{"compound": "H loss from adsorbed HCOOH to give HCOO* and H* on Rh(111) after preadsorption of 1.3 C5H5 per nm²", "system": "1.57 nm² surface supercell", "method": "r²SCAN+rVV10//rev-vdW-DF2", "remark": "the same calculation in rev-vdW-DF2 missed its lab check on clean surfaces' barriers; any barrier to entering the layer is left out; the slab's lower magnetic state isn't used", "transition-state energy relative to the gas-phase reactant [eV]": -0.63}
{"compound": "bond scission step Co(CH2CHCH2)(CO)3* → Co(CH2CHCH)(CO)3* + H* on the Co/Si-terminated (100) facet of CoSi decorated with Co adatoms at 20.5 nm⁻²", "system": "1.56 nm² surface supercell", "method": "optB88-vdW//rev-vdW-DF2", "remark": "the same calculation in rev-vdW-DF2 missed its lab check on clean surfaces' barriers; DFT didn't follow the whole path", "transition-state energy relative to the gas-phase reactant [eV]": -2.94}
{"compound": "the reaction Ru(C2H5)Cp(CO)2* → RuCp(CO)2* + C2H5* on Ru(10-11)", "method": "RPBE//rev-vdW-DF2", "transition-state energy relative to the gas-phase reactant [eV]": -0.02}
{"compound": "Si2Cl6* → 2 SiCl3* on Si-terminated NbSi2(10-12) with 3.3 N(CH3)2/nm² preadsorbed", "system": "1.53 nm² surface supercell", "method": "r²SCAN+rVV10//rev-vdW-DF2", "remark": "the same calculation in rev-vdW-DF2 missed its lab check on clean surfaces' barriers; the surface itself rearranges; the layer rearranges into a higher form than its reference, and a lower one may exist; the search may have missed a lower arrangement of the layer; a lower path, on which other bonds change too, may exist; only an estimate, as no saddle converged", "transition-state energy relative to the gas-phase reactant [eV]": 1.29}
{"compound": "the reaction N2H4* → 2 NH2* on Mo(110) precovered with 2.9 (CH3)3CN per nm²", "system": "1.75 nm² cell", "method": "RPBE//rev-vdW-DF2", "remark": "any barrier to entering the layer is left out", "transition-state energy relative to the gas-phase reactant [eV]": 0.43}
{"compound": "SiH2Cl2* dissociation to SiHCl2* + H* on the (111) face of Si-terminated NiSi2 carrying 5.2 CH2CHCH2 per nm²", "system": "1.15 nm² surface supercell", "method": "RPBE//rev-vdW-DF2", "remark": "the layer has a lower arrangement that the search missed; the barrier may be too high, as the path starts above the reactants' lowest state; the surface itself rearranges; the layer rearranges into a higher form than its reference, and a lower one may exist; the search may have missed a lower arrangement of the layer", "transition-state energy relative to the gas-phase reactant [eV]": 2.98, "transition-state energy relative to that on the clean surface, both referenced to the gas phase [eV]": 2.20}
{"compound": "dissociation of adsorbed H2O into OH* and H* on Ir(211) bearing 1.6 hexafluoroacetylacetonate per nm²", "system": "1.82 nm² cell, hfac: hexafluoroacetylacetonate", "method": "rev-vdW-DF2", "remark": "this method missed its lab check on clean surfaces' barriers; any barrier to entering the layer is left out", "transition-state energy relative to the gas-phase reactant [eV]": -0.16}
{"compound": "AlCl3(ad) → AlCl2(ad) + Cl(ad) on NiAl(110) (Al/Ni-terminated) with dmap precoverage 2.4 nm⁻²", "system": "1.64 nm² cell, dmap: 1-dimethylamino-2-propoxide", "method": "rev-vdW-DF2", "remark": "this method missed its lab check on clean surfaces' barriers; the layer has a lower arrangement that the search missed; the saddle has no imaginary mode on a rigid slab; the layer rearranges into a higher form than its reference, and a lower one may exist; any barrier to entering the layer is left out", "transition-state energy relative to the gas-phase reactant [eV]": -2.03}
{"compound": "fragmentation of surface-bound SiH3CH3 into CH3 and SiH3 adsorbates on Si-terminated TaSi2(10-12) after preadsorption of 7.9 × 10¹⁴ Br atoms/cm²", "system": "1.53 nm² surface supercell", "method": "optB88-vdW//rev-vdW-DF2", "remark": "the same calculation in rev-vdW-DF2 missed its lab check on clean surfaces' barriers; the layer has a lower arrangement that the search missed; the surface itself rearranges; the layer rearranges into a higher form than its reference, and a lower one may exist; may include a further rebuilding of the surface", "transition-state energy relative to the gas-phase reactant [eV]": 3.73}
{"compound": "reaction Rh(CH2CHCH2)(CO)2* → Rh(CH2CHCH2)(CO)* + CO* on the Al/Rh termination of RhAl(110) precovered by CH3 at 5.9 per nm²", "system": "1.01 nm² surface supercell", "method": "RPBE//rev-vdW-DF2", "remark": "the saddle has no imaginary mode on a rigid slab", "transition-state energy relative to the gas-phase reactant [eV]": 0.54, "transition-state energy relative to that on the clean surface, both referenced to the gas phase [eV]": 1.80}
{"compound": "reaction Ni(iPr-amd)2* → Ni(CH3CH(CH3)NC(CH2)NCH(CH3)CH3)(iPr-amd)* + H* on Ni/Si-terminated NiSi(111) precovered with 3.9 I per nm²", "system": "1.54 nm² cell, iPr-amd: N,N'-diisopropylacetamidinate", "method": "RPBE//rev-vdW-DF2", "remark": "the barrier may be too high, as the path starts above the reactants' lowest state", "transition-state energy relative to the gas-phase reactant [eV]": 2.40}
{"compound": "reaction Cu(P(CH3)3)(Cp)* → Cu(cyclo[CCHCHCHCH])(P(CH3)3)* + H* on Al/Cu-terminated θ-CuAl2(101)", "method": "r²SCAN+rVV10//rev-vdW-DF2", "remark": "the same calculation in rev-vdW-DF2 missed its lab check", "transition-state energy relative to the gas-phase reactant [eV]": -0.84}